Simulation summary

formula & symmetry & theory & single-crystal elastic constant C46 [GPa] \\
\hline
monoclinic cesium uranyl bromide & P21/c, monoclinic & r2SCAN+rVV10 & 0.0 \\